Computed values

Within PBE+U, CsMnSnO4 (space group Pna21) is found to have a net magnetic moment of 0.6 μB/atom.
Within AM05, Pd<sub>2</sub>NiFe<sub>9</sub> (space group P4/mmm) is found to have a net magnetic moment of 2.1 μB/atom.
Gd<sub>2</sub>SeP (space group R-3m) (+1% biaxial strain in the (0001) plane) was studied in r²SCAN, where its net magnetic moment equals 0.0 μB/atom.
Within PBEsol, Ni<sub>6</sub>TiGe<sub>3</sub>Si<sub>3</sub> (space group P-6m2) is found to have a net magnetic moment of 0.0 μB/atom.